Computed values

HISS+SOC gives a (110) slab of Ta<sub>2</sub>SnO<sub>6</sub> in C2/m (10.6 Å thick layer) a valence band maximum below the vacuum level of 8.26 eV.
SevenNet-l3i5 (machine-learned potential) gives Br at the N position in β-GaN (substitution level 1/16) a substitutional energy of 3.20 eV.
r2SCAN predicts that a (010) slab of SrTlO<sub>2</sub>Br in P2<sub>1</sub>/m (8.7 Å thick layer) has a surface formation energy of 0.41 J m-2.
HSE06+D3(BJ) predicts that Sb at the S position (site 2 of 4) in In<sub>7</sub>GaSe<sub>4</sub>S<sub>4</sub> in P3m1 (substitution level 1/12) has a computed width of the largest electronic gap close to E<sub>F</sub> of 0.638 eV and a computed HOMO-LUMO gap of 0.000 eV.